TaS (Pnma) was studied in PET-MAD-S 1.6 (machine-learned potential), where its volume equals 15.9 A^3/atom.